BiIn2Sb(010) slab in No. 11, 4.8 Å film by DFT-LDA (remark: doubtful: it includes the strain energy of another functional's geometry) => γ_surf 0.5 J/m^2
GeMg4Si(11-20) slab in No. 166, 9.0 Å film by GGA-PBE (remark: doubtful: it includes the strain energy of another functional's geometry) => γ_surf 0.8 J/m^2
Pb4S3Se(10-10) slab in No. 166, 3.7 Å film by GGA-PBE => γ_surf 0.4 J/m^2
MoN2W(10-10) slab in No. 164, 9.8 Å film by r²SCAN => γ_surf 2.0 J/m^2
cotunnite-type calcium fluoride(010) slab, 3.6 Å film by DFT-LDA (remark: doubtful: it includes the strain energy of another functional's geometry) => γ_surf 0.6 J/m^2 [lab value: CaF2 (fluorite, Fm-3m): surface energy = 0.45 J/m² (controlled cleavage)]
O3PdSr2(001) slab in No. 71, 19.1 Å film by GGA-PBE (remark: doubtful: it includes the strain energy of another functional's geometry) => γ_surf 0.6 J/m^2
BaGe2Zr(100) slab in No. 31, 5.8 Å film by GGA-PBEsol (remark: doubtful: it includes the strain energy of another functional's geometry) => γ_surf 0.8 J/m^2
InAlN2 in Pmc21, (010) surface, 5.8 Å film by DFT-LDA (remark: doubtful: it includes the strain energy of another functional's geometry) => γ_surf 1.6 J/m^2
GeIrPtSi(100) slab in No. 31, 5.4 Å film by GGA-PBEsol => γ_surf 1.9 J/m^2
chalcopyrite InGaP2 in I-42d, (110) surface, 8.0 Å film by vdW-DF2 (remark: doubtful: it includes the strain energy of another functional's geometry) => γ_surf 0.7 J/m^2
CrB-type CaSi in Cmcm, (001) surface, 3.9 Å film by r²SCAN (remark: doubtful: it includes the strain energy of another functional's geometry) => γ_surf 0.9 J/m^2
C2TaTi(10-10) slab in No. 166, 3.6 Å film by PET-OMAD-S (machine-learned potential) => γ_surf 3.2 J/m^2